PBE gives the Al2CS (11-20) surface (P3m1, no. 156) (slab thickness = 6.9 Å) an electron affinity χ of 3.38 eV.